With rev-vdW-DF2, we obtain for the elementary step *HBr → *Br + *H on the Si-terminated (110) surface of Mo3Si a Br-H distance in the transition state (breaking bond) of 1.58 Å, a magnitude of the transition state's imaginary frequency (rigid slab) of 63 cm-1, a net Bader charge on the adsorbate in the transition state of -0.15 e and a zero-point correction to the forward barrier of -0.07 eV. With rev-vdW-DF2, we obtain for HBr* → Br* + H* on the Si-terminated C49-TiSi2(021) surface (a < c < b) a Br-H distance in the transition state (breaking bond) of 1.61 Å, a magnitude of the transition state's imaginary frequency (rigid slab) of 107 cm-1, a net Bader charge on the adsorbate in the transition state of -0.20 e and a zero-point correction to the forward barrier of -0.05 eV.